Calculated properties

1. orthorhombic La₂Mg₄RhAu in Amm2: DFT-r2SCAN interband ε2 (0.5 eV) 73, interband ε2 (0.75 eV) 42, interband ε2 (1 eV) 31, interband ε2 (1.25 eV) 25, interband ε2 (1.5 eV) 21, interband ε2 (2 eV) 21
2. ZrPdGe in Pnma: DFT-r2SCAN interband ε2 (3 eV) 15, interband ε2 (5 eV) 9.2
3. cubic BaTaF₇ in Pa3̄: DFT-r2SCAN energy of formation -3.85 eV per atom
4. monoclinic Mg₂RuZn₆ in C2/m: DFT-r2SCAN electrons per atom (filled shells, Ru 4d) 8.2, band centre from the Fermi level (filled shells, Ru 4d) -1.91 eV, electrons per atom (filled shells, Zn 3d) 10, band centre from the Fermi level (filled shells, Zn 3d) -7.72 eV
5. HfZrB4 in P6/mmm: DFT-r2SCAN energy of formation -1.07 eV per atom
6. monoclinic PaSe₂S in P2₁/m: r²SCAN+rVV10 energy of formation -1.44 eV per atom
7. orthorhombic TlAgS in Pnma: r²SCAN shifted to the HSE06 gap refractive index at 589 nm (along a) 3.35, refractive index at 589 nm (along b) 3.43, refractive index at 589 nm (along c) 3.66
8. Rb2NaInCl6 in Fm-3m: r²SCAN+rVV10 shifted to the HSE06 gap onset of direct absorption at 10 per μm 5.84 eV, direct absorption at 589 nm 0.00 per μm, efficiency of an ideal solar cell 0.5 μm thick by direct absorption 0.0 %